1. C12H24N2Te2 (P-1, #2): HSE06+D3 computed E_g^dir 1.761 eV
2. ordered Cs0.5Rb0.25K0.25CdSb (C2/m, #12): HSE06 computed E_g^dir 0.704 eV
3. YAgTeSe (P2/m, #10): r²SCAN computed E_g^dir 1.030 eV
4. Ba3As2Sb (P-62m, #189), -2.4% isotropic strain within the (10-10) plane: r²SCAN computed E_g^dir 0.688 eV
5. MgLa2SiSe6 (R-3, #148): LDA computed E_g^dir 0.684 eV
6. Cu2SnTe3 (Cc): HSE06 (remark: doubtful) computed E_g^dir 0.298 eV
7. PbSb2O6 (P-31m), at 5 GPa: HSE06@PBE computed E_g^dir 3.546 eV
8. TiPtS2Se2 (P-3m1, #164), -2.25% biaxial strain in (11-20), no Poisson relaxation: B3LYP computed E_g^dir 0.591 eV
9. AgSnTlS3 (silver tin thallium sulfide) (Cmcm, #63), +1.6% isotropic strain within the (001) plane: MS2 computed E_g^dir 0.615 eV
10. Bi3PS3Te3 (Pm): r2SCAN+rVV10 computed E_g^dir 0.223 eV
11. ordered Cd0.6Hg0.4Se0.6Te0.2S0.2 (Cm, #8): HSE06 computed E_g^dir 0.698 eV
12. AuHg2InS4 (gold mercury indium sulfide) (Cm, #8): r2SCAN0 computed E_g^dir 0.778 eV
13. ordered In0.5Ga0.5P0.75As0.25 (P3m1, #156): TASK computed E_g^dir 1.026 eV
14. LaF3 (lanthanum fluoride) (P6_3/mmc, #194): QSGW computed E_g^dir 12.80 eV, median optical transition energy 18.42 eV [measured: LaF3 (P-3c1): band gap 9.7 eV]
15. Pb2ZnS2Se (Cmc21), -1.5% biaxial strain in the (001) plane, other dimensions held: GW (G0W0 from r2SCAN) computed E_g^dir 2.043 eV
16. SbGaO3 (P4mm, #99): TASK computed E_g^dir 3.360 eV
17. β-cristobalite-type GeO2 (I-42d): PBEsol computed E_g^dir 4.018 eV [measured: GeO2 (rutile, P42/mnm): band gap 4.6 eV]
18. BaTeH6 (C2, #5): r²SCAN computed E_g^dir 2.147 eV
19. In6AlAs2P5 (Cm, #8): HSE06 computed E_g^dir 1.385 eV
20. LaSn2TaO6 (lanthanum tin tantalum oxide) (R-3, #148): LAK computed E_g^dir 3.150 eV
21. antifluorite Rb2O: DSH+SOC computed E_g^dir 4.990 eV
22. SbNi2GaO6 (R3): PBEsol+SOC computed E_g^dir 0.496 eV
23. NaLiTiTeO6 (R3, #146): DD-PBE0 computed E_g^dir 5.709 eV, median optical transition energy 10.93 eV
24. Ag2HgGeS2Te2 (Aem2, #39): mBJ computed E_g^dir 0.929 eV